DFT results

HSE06 predicts that MoTl2I4Cl2 (space group P-1) has a calculated smallest direct gap of 0.64 eV.